According to ωB97M-V/SMD//B3LYP-D4, H$_3$PO$_4$ attack on a ScCl$_2$(H$_2$O)-OSc(OH)$_2$(H$_2$O) cluster representing Sc$_2$O$_3$ with Sc–O bond rupture in aqueous medium (plus 3 explicit H2O, etchant conc. 1 M, route beginning with attachment of the incoming group to the metal) (remark: this method missed its lab check; includes the metal's uptake of water; the metal may hold too few waters; forms with a further bridge, which can be much lower, were left out) has an electronic energy of the product complex relative to the separated reactants of -225.8 kJ/mol. At the LAK on r²SCAN geometries level, an O atom (bonded to 4 Zn; 3.45 Å from the defect) at interstitial H (charge -1; as a hydroxyl; nearest metals Zn at 2.4 Å, Zn at 2.5 Å, Zn at 2.6 Å, Zn at 2.6 Å and Zn at 2.8 Å) in amorphous Ga-Zn oxide (Ga:Zn = 1:5) (remark: such values missed their lab check; a learned potential made the glass; it may ionize in a larger cell; metals trap two of the electrons, and in HSE06 such forms are almost never as stable as charge +1; includes a lasting rearrangement of the glass) shows a quadrupole coupling C_Q of ¹⁷O of -2.35 MHz. According to rev-vdW-DF2, AlCl3 on Al/Ni-terminated NiAl(110) + 1.2 iPr-amd/nm² precoverage (1.64 nm² cell, iPr-amd: N,N'-diisopropylacetamidinate) (remark: this method missed its lab check on clean surfaces) has an adsorption energy (negative if bound) of -1.60 eV. At the HSE06 on r²SCAN+rVV10 geometries level, antipolar orthorhombic (Pbca) HfO2 with La on 6.25% of the cation sites and H on 3.12% of the anion sites (stress-free, one quasi-random Hf30La2O62H2 cell) (remark: not checked against measurements) shows an energy relative to the polar Pca21 phase of -6.7 meV per formula unit. According to RPBE, O at a vacancy of Pd near Pd on Al's site in PdAl in P213 (remark: not checked against measurements) has a formation energy relative to that of interstitial O next to a vacancy of Al of -0.39 eV. According to PBEsol (partly with r²SCAN force constants) + T-matrix and Boltzmann transport, As replacing O in monoclinic ZrO$_2$ in P2$_1$/c (3-fold O site, q = +5, relaxed to an off-site As_i–V_O-like geometry, no phonon–carrier scattering, isotropic average) (remark: the same calculation in r2SCAN missed its lab check on dopants that give free carriers; the defect's scattering is probably a little low; the host's anharmonic force constants fit less well than usual) has a threshold defect concentration (lowering the lattice thermal conductivity at 300 K by 10%) of 1.5e+19 cm⁻³ and a threshold defect concentration (lowering the lattice thermal conductivity at 300 K by 50%) of 2.3e+20 cm⁻³. According to r²SCAN+rVV10//rev-vdW-DF2, the reaction Si2Cl6* → 2 SiCl3* on Si-terminated CoSi2(111) precovered with 0.7 iPr-dad per nm² (1.49 nm² cell, iPr-dad: 1,4-diisopropyl-1,4-diazabutadiene) (remark: the same calculation in rev-vdW-DF2 missed its lab check on clean surfaces' barriers; only an estimate, as no saddle converged) has an activation barrier from the adsorbed reactant of 1.35 eV and an energy of the transition state relative to the gas-phase reactant of 0.65 eV. At the r²SCAN+rVV10 level, dicobalt hexacarbonyl tert-butylacetylene adsorbed on fluorinated bixbyite In2O3(111), with 3.4 bridging F per nm² (coverage 0.56 per nm², intact) (remark: not checked against measurements) shows an adsorption energy (negative if bound) of -1.14 eV.